Simulation summary

r2SCAN run on NdPtSb (P63mc) finished: permittivity at 633 nm (ε1) = 4.2, permittivity at 633 nm (ε2) = 19